MoP (P-6m2), dissolved W, rich limits set by the pure elements or spontaneous vacancies, ignoring other compounds by RPBE on r2SCAN geometries (remark: the same calculation in r2SCAN missed its lab check; this route is in doubt) => equilibrium activation energy Q for diffusion via Mo vacancies in the Mo-rich limit, measured from its lowest-energy site 6.17 eV, activation energy for Mo-vacancy-mediated diffusion at equilibrium under P-rich conditions, referenced to the most stable site 4.91 eV
hydroxylated α-Al2O3(0001) slab with a terminal OH density of 5.1 nm⁻² and a bridging OH density of 5.1 nm⁻², etch step *Al + *OH + HI(g) → *Al-I + H2O(g) (HI turning OH into H2O), 1.37 nm² slab model by r2SCAN+rVV10 (remark: the saddle covers only a later part of the step; the saddle may be that of another motion) => Al-I distance at the transition state (a bond that the reaction forms) 3.61 Å, O-H distance at the transition state (a bond that the reaction forms) 1.02 Å, iodine–hydrogen separation in the transition state for the bond that breaks 2.23 Å, oxygen–aluminum separation in the transition state for the bond that breaks 1.86 Å
perovskite CaTiO3 with 1 Bi_Ca and 1 Na_Ca substitutions in 8 formula units, lowest-energy configuration found, zero stress, space group Pm, pseudocubic axes with a ≤ b ≤ c by PBEsol on r2SCAN+rVV10 geometries (remark: this method missed its lab check) => optical dielectric constant along the a axis 6.51, electronic dielectric constant ε∞ along b 6.46, optical dielectric constant along the c axis 6.37
cubic AsGa, Bi at the Ga position (Bi_{Ga}), total magnetization (μB): 1 for q = +1, 0 for q = 0 by r²SCAN (remark: this method missed its lab check) => trap level Et − Ev (+1/0) 0.54 eV, trap depth Ec − Et (+1/0) 0.41 eV
HfO2/SiO2 gate stack on Si(110), Hf atom (bonded to 6 O at 1.98 to 2.28 Å; 3.4 Å from the defect's centre; 3.6 Å into the amorphous HfO2 from the SiO2/HfO2 interface nearest the channel's lower face) at an O vacancy (charge +2; 4.8 Å into the amorphous HfO2 from the SiO2/HfO2 interface nearest the channel's upper face) in a stack by HSE06 (remark: one small model of the interface; includes a wider rearrangement of the stack) => net charge on Hf from ground-state IAO population analysis 1.63 e
surface reaction SiH3CH3_ad → SiH2CH3_ad + H_ad on Si-terminated TaSi2(10-12) in the presence of 6.5 coadsorbed I per nm², lateral cell area: 1.53 nm² by harmonic transition-state theory on rev-vdW-DF2 (remark: this method missed its lab check on clean surfaces' barriers; an adsorbed state may be short-lived; the surface itself rearranges; the barrier may be far too high, as the path may not begin at the reactant's lowest pose; the layer rearranges into a higher form than its reference, and a lower one may exist; the search may have missed a lower arrangement of the layer; the barrier may be far too high, as the top wasn't joined to the reactant; getting through the layer probably has a higher barrier; no saddle, as the path falls straight to the products) => log10 of the reverse reaction rate per site in s⁻¹ at unit coverages and 300 °C 7.4
Ru(0001) with one hcp-bound O atom per four top-layer Ru atoms (2×2 periodicity), surface O atom (bonded to 3 Ru, and to Ga of the adsorbate; 0.1 Å above the adsorbate-free surface's top heavy atom) beside intact adsorbed GaCl3, adsorbed at a surface density of 0.99 × 10¹⁴ per cm² by r2SCAN+rVV10 (remark: at best metastable, as a reacted form is lower) => min. O-Ru bond distance 2.08 Å, maximum O–Ru bond length 2.10 Å, length of the O-Ga bond to the adsorbed species 1.90 Å
amorphous indium gallium oxide with an atomic In:Ga ratio of 1:2, Ga atom (bonded to 5 O at 1.88 to 2.17 Å), defect-free, melt-quenched sample 5 by r2SCAN with semicore states (remark: such values missed their lab check; a learned potential made the glass) => NQCC C_Q for Ga-71 27.0 MHz
Au solute at the Σ13 (431)/[-111] symmetrical tilt grain boundary of bcc Mo, one solute per 1.01 nm² of boundary area by PBEsol (remark: the same calculation in r2SCAN missed its lab check) => ΔE_seg for the most stable segregation site, bulk Mo substitutional reference (negative = attractive) -0.72 eV
monoclinic ZrO2 (P21/c), F on O's site next to Nb on Zr's site, charge 0, spin 1, on the O site with 3 Zr at a mean 2.09 Å, about C1 symmetry, nucleus: Nb with 6 O at 2.09 to 2.28 Å and 1 F at 2.22 Å, part of the defect and with the most spin by PBEsol on HSE06 geometries (remark: transition-metal guests' couplings missed their lab check; much of the isotropic part may be the PAW potential's error; the PAW potential put a test molecule's isotropic part far off; the orbital term is left out, and may be large) => isotropic part of the ⁹³Nb hyperfine tensor -147 MHz
Si3Ti5 (P6_3/mcm), interstitial F diffusion, at the highest-energy transition state for diffusion along [001], F coordinated by 3 Ti by r²SCAN => shortest F-Ti interatomic distance 2.02 Å, shortest distance from F to any Ti site of the undistorted host lattice 1.86 Å, F jump distance 2.56 Å
interstitially incorporated Mo in amorphous La2Si2O7, defect charge +1, EF at mid-gap, mean over cells (lowest-energy site in each) by HSE06 on r2SCAN geometries (remark: not checked against measurements; a learned potential made the glass) => solution energy with a gas-phase Mo atom as reference -2.58 eV
Si(111), with one H on each top Si atom, etch step (*Si)GeH(OH)2 + H(g) → *Si• + GeH2(OH)2(g) (H• breaking the last Ge-Si back bond, from the Ge side), 1.15 nm² cell by HSE06-D3(BJ)//r2SCAN+rVV10 with a CCSD(T) cluster correction (remark: not checked against measurements) => net energy change from isolated reactants to isolated products -0.71 eV, ΔE_rxn from isolated reactants to adsorbed products (before desorption) -0.96 eV, desorption energy E_des of the volatile product 0.25 eV
aqueous [Hf(C8H4O4)(OH)2(H2O)3], distorted pentagonal bipyramidal, singlet, ligand bound by 2 carboxyl O; ligand, in any protonation state: phthalate by B3LYP-D4/C-PCM with no outer waters => maximum harmonic vibrational wavenumber 3836 cm-1
Si0.5Ge0.5(100)-(2×1) with one Cl per dimer atom, etch step H(g) → H (on the site's own Ge), with the surface's Ge-Si and Ge-Cl parted, and Si-Cl formed (the first reaction of H• near the Ge-Si back bond of (*Si)GeCl3; once the site has reacted with 2 Cl2), bonded neighbors of one Ge in the initial state: Cl (2.17 Å), Cl (2.17 Å), Cl (2.17 Å), Si (2.52 Å), lateral cell area 1.22 nm² by transition-state theory on rev-vdW-DF2//r2SCAN+rVV10 (remark: r2SCAN+rVV10 missed its lab check on barriers; another bond may react more easily; includes the strain of a crowded layer; one random arrangement of the alloy; semilocal DFT tends to lower or remove radicals' barriers; the path was followed in a higher electronic state) => log10 of the rate per empty site in s⁻¹ for gas-phase reactant at 1 Torr crossing the barrier at 25 °C 2.8, log10 of the rate per empty site in s⁻¹ for gas-phase reactant at 1 Torr crossing the barrier at 250 °C 3.7, log10 of the rate per empty site in s⁻¹ for gas-phase reactant at 1 Torr crossing the barrier at 600 °C 4.3
SiBrI3* → SiI3* + Br* on Si-terminated ZrSi2(021) (c < a < b) by harmonic transition-state theory on optB88-vdW//rev-vdW-DF2 (remark: the same calculation in rev-vdW-DF2 missed its lab check on barriers; an adsorbed state has a lower form, perhaps behind a barrier; the surface itself rearranges; only an estimate, as no saddle converged) => log₁₀ of the forward rate constant kf (s⁻¹) at 200 °C 10.2, log₁₀ of the forward rate constant kf (s⁻¹) at 300 °C 10.4, log₁₀ of the forward rate constant kf (s⁻¹) at 400 °C 10.6
CMo2 (Pbcn), interstitial O diffusion, at the highest-energy saddle point for 3D diffusion, O coordinated by 4 Mo and 3 C by r²SCAN => partial charge on oxygen from Bader analysis -1.12 e, volume of the O atom's Bader basin 8.0 Å3
(001)-oriented polar orthorhombic HfO2 (space group Pca2_1) between short-circuited (110)-oriented tungsten electrodes, 8 cation planes thick, bcc W strained to fit the film, abrupt single-domain model, polarization counted from cubic fluorite, with 1/2 N added for each outermost cation at its top interface by LDA on r2SCAN+rVV10 geometries (remark: not checked against measurements) => average electron barrier of the two contacts, poled up minus poled down -0.24 eV, Eup − E_down per unit area 0.04 J/m²
HfZrO4 (Pc), Y on Zr's site, polar orthorhombic phase, Hf and Zr in alternate (001) planes, charge 0, spin 1/2, about C1 symmetry, nucleus: O with 2 Hf at 2.11 to 2.16 Å, 1 Y at 2.38 Å and 1 O at 2.39 Å, with the most spin by HSE06 (remark: a lower, rearranged state exists) => smallest-magnitude principal value of the ¹⁷O hyperfine tensor 52.2 MHz, principal component of A(¹⁷O) with the second-largest magnitude 53.5 MHz, ¹⁷O HFC principal value Aii (greatest in magnitude) -254 MHz, core spin-polarisation contribution to A_iso(¹⁷O) 87.6 MHz
the reaction CH2CH(CH2)O* → CH2CH(CH)O* + H* on Rh(100) by RPBE//rev-vdW-DF2 (remark: not checked against measurements) => reaction energy relative to isolated adsorbed species, without coadsorbate interactions 0.20 eV
In-Ga-Zn oxide (amorphous, 3:1:1 metal atomic ratio), O atom (of a hydroxyl; neighbours Zn at 1.98 Å (which has 4 O), In at 2.10 Å (5 O); H at 0.973 Å; 0.97 Å from the defect) at interstitial H (charge +1; as a hydroxyl; nearest metals Zn at 2.4 Å, In at 2.6 Å, In at 2.7 Å, In at 2.8 Å and In at 3.4 Å), smeared by 1 eV, energy axis anchored to the peak position measured for ZnO by LAK with a full core hole on r2SCAN geometries (remark: such values missed their lab check; a learned potential made the glass) => O K-edge onset energy (σ = 0.25 Mb) 533.48 eV, intensity-weighted mean energy of the O K-edge absorption (528–548 eV) 539.22 eV, O K-edge XAS peak position (only peak) 536.3 eV
bare Co(0001) surface, N atom (bonded to 2 H and C, and to Co of the surface) of intact adsorbed BuNH2, adsorbed at a surface density of 1.19 × 10¹⁴ per cm² by RPBE ΔSCF on r2SCAN+rVV10 geometries (remark: its lab check passed, but had no case like this) => N 1s binding energy (referenced to the Fermi level, calibrated to one measured line) 399.70 eV
galena (PbS) (Fm-3m), Ga on Pb's site, with the pure elements as reservoirs by rev-vdW-DF2 with HSE06 band edges (remark: not checked against measurements) => formation energy with the Fermi level at midgap 0.60 eV, thermodynamically stable charge state at EF = E_VBM + Eg/2 1 e
amorphous Al2O3 layer on beta-Ga2O3(-201), O atom (bonded to 3 Ga at 1.87 to 1.99 Å; 2.9 Å from the defect's centre; 3.1 Å into the β-Ga2O3 from the interface) at an O vacancy (charge +2; 3.1 Å into the β-Ga2O3 from the interface) in a stack by PBEsol ΔSCF on HSE06 geometries (remark: atoms' shifts narrowly missed their lab check; one small model of the interface; the glass has partly ordered) => ΔEB(O 1s) relative to the same atom in the defect-free system 0.86 eV, initial-state component of the O 1s CLS vs. the same atom in the defect-free cell 0.91 eV, O 1s chemical shift due to final-state effects, relative to the same atom in the defect-free system -0.05 eV
Al-decorated Σ19 (331)[1-10] symmetric tilt GB in face-centred cubic Cu, replacing Cu, 3.59 solute atoms per nm² by LAK + Landauer transport (remark: the same calculation in r2SCAN missed its lab check on pure metals' clean boundaries; may not be converged) => ΔRA relative to the clean boundary 0.091 fΩ m², Sharvin-corrected specific resistance 0.355 fΩ m², ⟨R⟩, average electron reflection probability 29.1 %, area-normalised Landauer conductance, G/A 0.8188 ×10¹⁵ S/m²
[Fe(C2H4NO2)(OH)(H2O)3]⁰(aq), octahedral, quintet, ligand bound by 1 amine N and 1 carboxyl O; ligand, in any protonation state: glycinate by B3LYP-D4/C-PCM with 12 explicit outer waters => dav(Fe–O_carboxyl) 2.138 Å, avg. d(Fe–N_amine) 2.219 Å, average Fe–OH bond length 2.020 Å, mean bond length ⟨Fe–Ow⟩ 2.249 Å, number of H-bonds donated by the solute to the outer waters 7, number of H-bonds accepted by the solute from the outer waters 6
a free-standing (001) film of 6 cation layers cut from antipolar orthorhombic (Pbca) ZrO2, indexed on a 10.1 × 5.3 × 5.1 Å cell, bare, doped with 1 La for Zr and 1 interstitial H per 53 Å² cell, dopants in the second cation layer by one-shot HSE06 on r2SCAN+rVV10 orbitals and geometries (remark: not checked against measurements; the k-mesh can miss a band edge) => dopant-side surface ionization potential 7.82 eV, ionisation energy of the far face 7.76 eV, electron affinity (E_vac − EC), near-dopant face 2.73 eV, E_vac − E_CBM at the far surface 2.67 eV, calculated band-gap energy (counting any surface states) 5.1 eV
amorphous indium zinc oxide with an atomic In:Zn ratio of 1:1, In atom (bonded to 5 O; to 4 O without the defect; 3.41 Å from the defect) at an O vacancy with one H 3.4 Å away (charge -1; as H on metal; the missing O was bonded to 3 In and 1 Zn; the metals nearest to the vacant site are Zn at 1.6 Å, In at 1.9 Å, In at 1.9 Å, In at 2.8 Å and In at 3.4 Å) by HSE06 on r2SCAN geometries (remark: such values missed their lab check, which had only other elements; a learned potential made the glass; it may ionize in a larger cell; metals trap two of the electrons, and in HSE06 such forms are almost never as stable as charge +1) => ¹¹⁵In nuclear quadrupole coupling constant (C_Q) -190 MHz
gaseous Ni(CO)3(NMe3), name: tricarbonyl(trimethylamine)nickel by binary-encounter-Bethe (BEB) theory on G0W0 levels//ωB97X-D3(BJ) (remark: not checked against measurements) => maximum total ionisation cross section by electron impact 24.7 Å², electron energy E_max at peak ionization cross section 90 eV
amorphous indium gallium oxide with an atomic In:Ga ratio of 1:5, O atom (bonded to 1 In and 2 Ga; 3.79 Å from the defect) at interstitial H (charge -1; as H on metal; nearest metals Ga at 1.7 Å, In at 1.8 Å, Ga at 2.3 Å, In at 2.8 Å and Ga at 3.6 Å) by LAK on r2SCAN geometries (remark: such values missed their lab check; a learned potential made the glass; usually not the lowest form at this charge) => electric quadrupole coupling constant C_Q of the O-17 nucleus 5.65 MHz
hydroxylated tetragonal SrTiO3(001) (SrO termination, reconstructed) with Sr-Sr bridging OH and lattice OH, after adsorbing 6.6 HCl per nm², A = 1.21 nm² per surface cell by r2SCAN+rVV10 (remark: a rebuilt layer, which a real surface needn't reach) => initial-state mean Bader charge of the surface oxygen atoms that go on to bond 1 added H -1.29 e, mean Bader charge of surface O bonded to 1 added H, after modification -1.31 e, mean length of the intact back bonds to Sr, Ti before the modification (surface O bonded to 1 H of the added atoms) 2.292 Å, mean length of the intact back bonds to Sr, Ti after the modification (surface O bonded to 1 H of the added atoms) 2.385 Å
H_i near the interface of In0.5Ga0.5As grown pseudomorphically on InP(001), 1.1 Å into InP from interface 1, bonded to 1 P in charge state +1 and to 2 In in charge state -1 by r²SCAN (remark: one site in one model; one charge is only metastable; its depth differs with its charge; the same calculation in HSE06 missed its lab check) => thermodynamic charge transition level ε(+1/0) referenced to the In0.5Ga0.5As valence band maximum 0.84 eV, thermodynamic charge transition level ε(+1/-1) referenced to the In0.5Ga0.5As valence band maximum 0.56 eV